{"formula": "TiNb4TaC6", "sg": "No. 1", "case": "neutral vacancy on the C sublattice (next to 5 Nb and 1 Ta), 36-atom cell, μ_i = μ_i(pure element)", "xc": "r2SCAN+SOC", "remark": "doubtful: it includes the strain energy of another functional's geometry", "E_form [eV]": 0.28}
{"formula": "Ir8Al7Co", "sg": "No. 65", "case": "middle one of the dopant pairs", "xc": "r²SCAN", "density of states N(E) averaged over approximately E_F ± 0.4 eV [states/eV per atom]": 0.152, "spin polarization near the Fermi level [%]": 3.22, "net μ_spin per cell [μB]": 5.124, "maximum atom-resolved spin moment [μB]": 2.080}
{"formula": "Mg2Pt5As2", "sg": "No. 123", "xc": "PET-OMat-S (machine-learned potential)", "maximum phonon frequency at Γ (simulation cell) [cm⁻¹]": 303.0}
{"formula": "Ti4IrCu", "sg": "P4/mmm", "case": "(110) surface, 8.5 Å film", "xc": "r²SCAN", "surface formation energy [J/m2]": 2.17}
{"formula": "TiPtAu", "sg": "No. 107", "case": "(110) face, 4.7 Å thin film", "xc": "HSE06", "density of states N(E) averaged over approximately E_F ± 0.2 eV [states/eV per atom]": 0.471}
{"formula": "Ge2Sb2SeTe4", "sg": "Cm", "case": "(010) surface, 8.9 Å film", "xc": "PBEsol", "surface formation energy [J/m2]": 0.28}
{"formula": "MgZn2-type BaMg2", "case": "neutral vacancy on the Mg sublattice (6-fold site), supercell of 36 atoms", "xc": "SCAN", "density of states N(E) averaged over approximately E_F ± 0.4 eV [states/eV per atom]": 0.805}
{"formula": "YNi4Ga2Al", "sg": "No. 166", "case": "(10-10) face, 3.5 Å thin film", "xc": "PBEsol", "workfunction [eV]": 3.65}
{"formula": "Ta5Au", "sg": "No. 65", "xc": "HSE06", "average volume per atom [Å^3/atom]": 17.8}
{"formula": "ScInSb6Se8Te4", "case": "isolated sheet", "xc": "PBEsol", "mixing enthalpy ΔH_mix with respect to ScSb3Se4Te2 and InSb3Se4Te2 in the same 2D structure [meV atom⁻¹]": 2.624}
{"formula": "UFe6Ge6", "sg": "No. 191", "case": "Si substituting for Ge (site 3 of 3), 16.7% Si-doped", "xc": "HSE12s", "density of states N(E) averaged over approximately E_F ± 0.4 eV [states/eV per atom]": 0.338, "spin polarization near the Fermi level [%]": -17.96, "net μ_spin per cell [μB]": 18.5, "maximum atom-resolved spin moment [μB]": 3.164}
{"formula": "CsRbLi4Sb2", "sg": "Pmm2", "case": "neutral Rb interstitial, 32-atom cell", "xc": "PBEsol", "remark": "doubtful", "net μ_spin per cell [μB]": 0.248, "maximum atom-resolved spin moment [μB]": 0.007}
{"formula": "Nb5Se4", "sg": "No. 87", "case": "Ga substituting for Nb (7-fold site), site fraction 1/15", "xc": "optB88-vdW", "remark": "doubtful: it includes the strain energy of another functional's geometry", "substitution energy [eV]": 1.38}
{"formula": "Sr4In2Au6Sn7Ge", "sg": "No. 121", "xc": "PET-OMAD-S (machine-learned potential)", "formation energy from the elements [eV/atom]": -0.53}
{"formula": "LaCoSi3", "sg": "No. 107", "case": "Sr substituting for La, site fraction 1/5", "xc": "PBEsol", "substitution energy [eV]": 1.23}
{"formula": "Hf2SnGeO8", "sg": "No. 47", "case": "neutral vacancy on the Ge sublattice, supercell of 48 atoms", "xc": "HSE06", "calculated widest band gap in the vicinity of the Fermi level [eV]": 2.232, "calculated E_LUMO − E_HOMO [eV]": 2.232, "net μ_spin per cell [μB]": 4, "maximum atom-resolved spin moment [μB]": 0.786}